DFT results

optPBE-vdW gives HfWTi$_{2}$C$_{4}$ [Pmmm, no. 47] a volume of 10.9 A^3/atom. DFT-HSE06 predicts that TiNiGe [P-6m2, no. 187] has a volume of 13.6 A^3/atom. DFT-PBEsol predicts that In$_{3}$Ga$_{2}$Al$_{2}$As$_{7}$ [R3m, no. 160] has a volume of 25.0 A^3/atom. PET-OMat-S (machine-learned potential) gives WAg$_{2}$Cu [I4/mmm, no. 139] a volume of 15.7 A^3/atom.